Calculated properties

| Formula | Space group | System | Functional | Remark | Result |
|---|---|---|---|---|---|
| Ga1 In1 O4 Zn1 | R3m | substitutional Mg impurity at the Ga site (Mg_Ga) | r2SCAN with HSE06 band edges | further charges may be stable | charge-state transition level (0/-) referenced to the VBM 0.84 eV; charge-state transition level (0/-) under the CBM 2.17 eV |
| Al8 Mn4 Y1(101) surface | I4/mmm | a half layer of Al termination above Al and Mn₂Al₂ and, on the other side, a half layer of Al termination above YMn₂Al₂ | r²SCAN | - | surface energy γ̄ (mean of top and bottom surfaces) 1.62 J m⁻²; mean tensile surface stress averaged over in-plane directions 0.2 N/m |
| Bi2 O9 Si3 | P6₃/m | vacancy on the Bi sublattice (V_Bi), optimal growth conditions for forming the defect | r2SCAN with HSE06 band edges | further charges may be stable | ΔEf(q = +1) with the Fermi energy at the VBM 6.48 eV; ΔEf(q = -1) with the Fermi energy at the VBM 7.68 eV; ΔEf(q = -2) with the Fermi energy at the VBM 8.83 eV; ΔEf(q = -3) with the Fermi energy at the VBM 11.07 eV |
| Bi1 In1 O3 | Pna2₁ | substitutional N impurity at the O site (N_O), 4a site at (0.05, 0.61, 0.46) | HSE | - | charge-state transition level (+/0) referenced to the VBM 0.73 eV; charge-state transition level (+/0) under the CBM 3.45 eV; charge-state transition level (0/-) referenced to the VBM 1.01 eV; charge-state transition level (0/-) under the CBM 3.17 eV |